First-principles data

Crystal	Symmetry	Case	Theory	Result	expt.
aluminum titanate	#8	-	r2SCAN meta-GGA	density 3.85 g/cm³; energy above competing phases 105 meV/atom; cohesive energy 6.47 eV/atom	Al2TiO5 (Cmcm): density 3.68 g/cm³ (theoretical full density)
NaZnBi	P4/nmm	-	r2SCAN meta-GGA	volume 25.7 Å³ per atom	-
ThSi2	P6/mmm	-	r2SCAN meta-GGA	share of sunlight that a flat surface absorbs 31 %; plasmonic quality −ε1/ε2 at 633 nm 0.84; reflectance at 633 nm 66 %; contrast of the reflectance between polarisations at 633 nm 37 points; ratio of the second-greatest to the greatest of the three principal plasma energies 1	-
PbSeO3	P21/m	-	rev-vdW-DF2	net moment 0.00 μB per atom	-
Rh7Sc5Pr4O24	#14	-	r2SCAN meta-GGA	electronic permittivity 7.89; lowest optical vibration 27 cm⁻¹; highest vibration at Γ, with the longitudinal shift 749 cm⁻¹; largest principal Born charge of Sc 6.02 e; largest principal refractive index 2.93	-
WGaCs3O6	#5	spin polarization neglected	r2SCAN meta-GGA	energy of formation -2.16 eV per atom	-
LiScC2N4	#10	-	r2SCAN meta-GGA	electronic permittivity 4.43	-
BiCaNa	#62	temperature: 300	Boltzmann equation in PET-MAD (on a structure that the potential relaxed and DFT didn't)	free path beyond which half of the heat is carried at 300 K by the Boltzmann equation in a learned potential 11.4 nm	-
Li2Be2SiTe5	Imm2	-	r2SCAN meta-GGA	calculated band gap 0.68 eV	-
Ba3Ga2Ge4O14	P321	-	r2SCAN meta-GGA	static permittivity 10.2	-
AlLuF6	#132	-	r2SCAN, of the electrons alone, at long wavelengths	refractive index 1.519; birefringence 0.002	-
AlTiB4	#191	-	r2SCAN meta-GGA	phonon-limited resistivity at 300 K along the best direction in r2SCAN 10.51 μΩ cm; ratio of the highest to the lowest resistivity by direction in r2SCAN 1.13; phonon-limited resistivity at 77 K by Ziman's formula in r2SCAN 0.36 μΩ cm; rise of the phonon-limited resistivity with temperature at 300 K 0.536 % per K; Drude lifetime of the electrons at 300 K in r2SCAN 15.0 fs; plasma energy in r2SCAN 5.35 eV	-